{"compound": "an O vacancy with 2 La in place of 2 Hf beside it near the interface of monoclinic HfO2(001) on amorphous SiO2", "system": "0.7 Å into the monoclinic HfO2 from interface 1", "method": "HSE06", "remark": "one site in one model; involves a charge at which the stack's own anions bond to each other; this method missed its lab check", "+2/0 transition energy with respect to the valence-band top of monoclinic HfO2 [eV]": 0.53}